Calculated properties

the aqueous cleavage of the Si-N bond of SiF3-N(SiH3)2 (a cluster model of silicon nitride) by HF2⁻ (6 further explicit waters, etchant at 1 mol/L, associative path) was studied in LC-ωPBE-D3(BJ)/SMD//B3LYP-D4 (remark: this method missed its lab check), where its Gibbs free energy change at 25 °C on going from the separated reactants to transition state 4 (breaking of the Si-N bond) equals -37.6 kJ mol⁻¹ and its Gibbs free energy of the product complex relative to the separated reactants at 25 °C equals -55.6 kJ mol⁻¹.

Within PBE0-D3(BJ)//ωB97X-D3(BJ), the gas-phase dissociation Co(CO)(NO)(NMe3) → Co(CO)(NO) + NMe3 (remark: not checked against measurements) is found to have a D_0 of 1.25 eV.

the oxidative-addition channel of the gas-phase Rh(acac)(CO) + PH3 reaction leading to RhH(acac)(PH2)(CO) (acac: acetylacetonate) was studied in ωB97X-D3(BJ) (remark: the bond is only partly broken in the product), where its reaction entropy change ΔS at 298 K and a pressure of 1 bar equals -150.6 J/(mol K) and its change in zero-point energy on reaction equals 6.9 kJ mol⁻¹.

A neutral C atom on P's site in adsorbate-free InP(111)A in its (2×2) phase (1.80 nm² slab cell) was studied in r²SCAN+rVV10 (remark: this method missed its lab check; a carrier lies partly on the slab's underside; its electronic state is in doubt), where its ΔE_seg(6→2, 4-fold site), negative = favourable equals 0.14 eV.

An H atom (neighbours Ga at 1.56 Å (which has 3 O), Ga at 2.04 Å (4 O); nearest O at 2.35 and 2.44 Å) at interstitial H (charge -1; as H on metal; nearest metals Ga at 1.6 Å, Ga at 2.0 Å, Ga at 2.5 Å, Ga at 3.1 Å and Zn at 3.4 Å) in amorphous Ga-Zn mixed oxide with a molar Ga-to-Zn ratio of 2:1 was studied in r²SCAN (remark: such values missed their lab check, which had only other elements; a learned potential made the glass; usually not the lowest form at this charge), where its nuclear quadrupole coupling constant C_Q of ²H equals 0.088 MHz and its quadrupolar asymmetry parameter ηQ equals 0.09.

Within r²SCAN, O_i–H_i in cubic yttrium oxide (charge -1, C1 symmetry, local vibrational mode: the 2nd highest of 5, a bend or wag of H across its bond to O) is found to have a Δω_harm (H→D at the defect) of -488.8 cm-1 and a H/D wavenumber ratio in the harmonic approximation on deuteration of the defect of 1.409.

Within harmonic transition-state theory on optB88-vdW//rev-vdW-DF2, N2O(ads) → NO(ads) + N(ads) on Mo(110) at a N(CH3)2 precoverage of 4.5 nm⁻² (simulation cell of 1.12 nm² in the surface plane) (remark: the same calculation in rev-vdW-DF2 missed its lab check on clean surfaces' barriers; the layer rearranges into a higher form than its reference, and a lower one may exist; any barrier to entering the layer is left out; no saddle, as the path falls straight to the products) is found to have a log10 of the reactive sticking coefficient at 300 °C, neglecting site blocking by the layer of 0.0.

Within PBE0-D3(BJ)/SMD//B3LYP-D4, the aqueous cleavage of the Si-O bond of Si(CH3)(OH)2-OSiH3 (a cluster model of a low-k organosilicate) by H2O2 (keeping its O-O bond) (3 further explicit waters, etchant at 1 mol/L, associative path) (remark: this method missed its lab check) is found to have a free energy of the pre-reaction complex with respect to the isolated reactants at 25 °C of 15.0 kJ mol⁻¹, a ΔG(INT1, adduct) at 25 °C relative to separated reactants of 96.4 kJ mol⁻¹, a Gibbs free energy change from the separated reactants to the second intermediate, an adduct, at 25 °C of 85.1 kJ mol⁻¹, a G(TS3, Si-O breaking) − ΣG(isolated reactants) at 25 °C of 87.5 kJ mol⁻¹ and a Gibbs free energy of the product complex relative to the separated reactants at 25 °C of 37.5 kJ mol⁻¹.

An O atom (bonded to 4 In; 2.98 Å from the defect) at an O vacancy with one H 2.1 Å away (charge -1; as H on metal; the missing O was bonded to 3 In and 1 Zn; the metals nearest to the vacant site are In at 1.6 Å, In at 1.8 Å, Zn at 2.4 Å, In at 2.8 Å and In at 3.5 Å) in amorphous In-Ga-Zn oxide (In:Ga:Zn = 10:1:1) was studied in r²SCAN (remark: not checked against measurements; a learned potential made the glass; it may ionize in a larger cell; metals trap two of the electrons, and in HSE06 such forms are almost never as stable as charge +1; without the cell's charged background, about 0.2 eV higher per unit of positive charge; with the core hole its sign may differ), where its O 1s BE shift (initial state only) vs. mean O BE of the defect-free film equals 0.15 eV and its initial-state O 1s core-level shift (CLS) from the same atom's binding energy in the pristine structure equals 0.10 eV.

An O atom (bonded to 3 In; 2.94 Å from the defect) at interstitial H (charge -1; as H on metal; nearest metals In at 1.9 Å, In at 2.7 Å, In at 2.9 Å, In at 3.1 Å and In at 3.2 Å) in In2O3 with an amorphous structure was studied in r²SCAN (remark: such values missed their lab check; a learned potential made the glass; usually not the lowest form at this charge), where its ¹⁷O quadrupole coupling constant (C_Q) equals 4.61 MHz and its quadrupolar asymmetry parameter ηQ equals 0.53.

the second transition state in the aqueous cleavage of the Si-N bond of Si(NHSiH3)2(NH2)-NH2 (a cluster model of silicon nitride) by water (helped by NH3) (3 further explicit waters, etchant at 1 mol/L, associative path; at this point: 2 H transfers) was studied in ωB97M-V/SMD//B3LYP-D4, where its Wiberg bond index of the Si–N bond to the leaving group equals 0.54, its IAO-derived charge of the silicon center equals 1.70 e and its IAO charge on the leaving N equals -0.91 e.

the reaction SiH2I2* → SiHI2* + H* on Ni/Si-terminated NiSi(111) precovered with 2.6 PF3 per nm² (1.16 nm² cell) was studied in harmonic transition-state theory on optB88-vdW//rev-vdW-DF2 (remark: the same calculation in rev-vdW-DF2 missed its lab check on clean surfaces' barriers; the barrier may be too high, as the path starts above the reactants' lowest state; the layer rearranges into a higher form than its reference, and a lower one may exist; any barrier to entering the layer is left out), where its log10 of the reactive sticking coefficient at 300 °C, neglecting site blocking by the layer equals -5.2.